Computed values

Task: estimate the transition-state theory on HSE06-D3(BJ)//r2SCAN+rVV10 result for the reaction [C4H12NSi]* + Ru(chd)(CO)3 → [C4H12NSi]Ru(chd)(CO)2* + CO (Ru(chd)(CO)3 = tricarbonyl(1,3-cyclohexadiene)ruthenium) at a full inhibitor layer of bis(dimethylamino)dimethylsilane (bound by SiMe2(NMe2)2 + H* → SiC4H12N* + C2H7N; 0.7 per nm²) on methylated amorphous SiO2 (a model of SiOCH), with 2.8 Si-CH3 and 1.4 OH per nm² (1.45 nm² cell, gas at 10 Pa) (remark: not checked against measurements; an unconfirmed saddle; one patch of a glass that a learned potential made; the slab may have a lower form; with estimated vibrations).
Answer: log10(net TOF / s⁻¹) at 150 °C, without competing reactions -17.3, log10(net TOF / s⁻¹) at 250 °C, without competing reactions -14.3 and log10(net TOF / s⁻¹) at 350 °C, without competing reactions -12.2